Task: estimate the HSE06 result for substitutional cobalt in diamond (C).
Answer: distance from the Co atom to its nearest neighbour, C (charge -2) 1.77 Å and displacement of the Co atom from the lattice site (charge -2) 0.00 Å